{"compound": "ilmenite-type ZnTiO3", "method": "r2SCAN shifted to the HSE06 gap", "RI (long-wavelength limit)": 2.20, "ion-clamped dielectric constant": 4.83, "index of refraction at 589 nm": 2.26, "optical birefringence (λ → ∞)": 0.148, "optical birefringence at 589 nm": 0.163, "Abbe no.": 26}
{"compound": "F6 Mg1 Na4", "space_group": "R-3c", "method": "r2SCAN shifted to the HSE06 gap", "RI (long-wavelength limit)": 1.33, "ion-clamped dielectric constant": 1.78, "index of refraction at 589 nm": 1.34, "optical birefringence (λ → ∞)": 0.002, "optical birefringence at 589 nm": 0.002, "Abbe no.": 110}